{"formula": "MAX-phase GaMo2C", "case": "+1% [1-100] uniaxial strain", "xc": "DFT-PBEsol", "electronic density of states near the Fermi level (within about 0.2 eV) [states/eV per atom]": 0.562, "ΔE vs. the undeformed cell [meV atom⁻¹]": 0.873, "uniaxial stress (tension positive) [GPa]": 2.198}
{"formula": "RuW3", "sg": "Fm-3m, #225", "xc": "WC", "electronic density of states near the Fermi level (within about 0.2 eV) [states/eV per atom]": 1.088, "average v_F [10⁵ m/s]": 3.957}
{"formula": "Zr2Ag3Ge", "sg": "Pmm2", "case": "on the lattice of Zr2Zn3Ge", "xc": "N12", "electronic density of states near the Fermi level (within about 0.2 eV) [states/eV per atom]": 0.657}
{"formula": "VTiC", "sg": "P4/nmm, #129", "xc": "DFT-PBEsol", "electronic density of states near the Fermi level (within about 0.2 eV) [states/eV per atom]": 0.772, "polycrystalline shear modulus in the Voigt-Reuss-Hill approximation [GPa]": 123.9, "E_VRH [GPa]": 313.1, "elastic tensor component C11 [GPa]": 369.9, "elastic tensor component C12 [GPa]": 181.4, "elastic tensor component C13 [GPa]": 129.5}
{"formula": "PtIr3", "sg": "R-3m, #166", "xc": "DFT (LDA)", "electronic density of states near the Fermi level (within about 0.2 eV) [states/eV per atom]": 1.058, "average v_F [10⁵ m/s]": 5.376}
{"formula": "MoW2Nb3", "sg": "P2/m, #10", "case": "+1.5% [001] uniaxial strain", "xc": "DFT (r2SCAN)", "electronic density of states near the Fermi level (within about 0.2 eV) [states/eV per atom]": 0.627, "ΔE vs. the undeformed cell [meV atom⁻¹]": 2.420, "uniaxial stress (tension positive) [GPa]": 2.870}
{"formula": "ZnAg2Au", "sg": "P4/mmm, #123", "case": "lattice fixed to that of AuCu2Zn", "xc": "DFT (r2SCAN)", "electronic density of states near the Fermi level (within about 0.2 eV) [states/eV per atom]": 0.247, "average v_F [10⁵ m/s]": 10.96, "direction-averaged ω_p [eV]": 8.818, "intraband plasma frequency ω_p (E ∥ ab) [eV]": 9.057, "Drude plasma energy ħω_p along the c axis [eV]": 8.318, "direction-averaged ρλ [10⁻¹⁶ Ω m²]": 8.339}
{"formula": "MoYC2", "sg": "P63/mmc, #194", "xc": "WC", "electronic density of states near the Fermi level (within about 0.2 eV) [states/eV per atom]": 0.421}
{"formula": "Co5Ni", "sg": "P4/mmm", "xc": "DFT (LDA)", "electronic density of states near the Fermi level (within about 0.2 eV) [states/eV per atom]": 1.175, "degree of spin polarisation around E_F [%]": -71.06, "largest atomic spin magnetic moment [μ_B]": 1.642}
{"formula": "SnAgLu", "sg": "P63mc, #186", "case": "lattice fixed to that of ScAgSn", "xc": "WC", "electronic density of states near the Fermi level (within about 0.2 eV) [states/eV per atom]": 0.165}
{"formula": "ZrCo3Al2", "sg": "P4/mmm", "xc": "mBEEF", "electronic density of states near the Fermi level (within about 0.2 eV) [states/eV per atom]": 0.497}
{"formula": "AlRu2Mo", "sg": "P4/mmm, #123", "xc": "r2SCAN+rVV10", "electronic density of states near the Fermi level (within about 0.2 eV) [states/eV per atom]": 0.551, "average v_F [10⁵ m/s]": 5.155}
{"formula": "Cu2AuLa", "sg": "R3m, #160", "xc": "DFT (r2SCAN)", "electronic density of states near the Fermi level (within about 0.2 eV) [states/eV per atom]": 0.605, "average v_F [10⁵ m/s]": 4.626}
{"formula": "GaTi4C2As", "sg": "P-6m2, #187", "xc": "hybrid DFT (HSE06)", "electronic density of states near the Fermi level (within about 0.2 eV) [states/eV per atom]": 0.397}
{"formula": "Ag2PdZr", "sg": "I4/mmm, #139", "xc": "DFT-PBEsol", "electronic density of states near the Fermi level (within about 0.2 eV) [states/eV per atom]": 0.733, "average v_F [10⁵ m/s]": 3.000, "polycrystalline shear modulus in the Voigt-Reuss-Hill approximation [GPa]": 36.25, "E_VRH [GPa]": 100.5, "elastic tensor component C11 [GPa]": 189.1, "elastic tensor component C12 [GPa]": 140.6}
{"formula": "TaOs3", "sg": "Pm-3m", "xc": "DFT (r2SCAN)", "electronic density of states near the Fermi level (within about 0.2 eV) [states/eV per atom]": 0.964, "average v_F [10⁵ m/s]": 4.989, "direction-averaged ω_p [eV]": 7.826, "direction-averaged ρλ [10⁻¹⁶ Ω m²]": 5.486}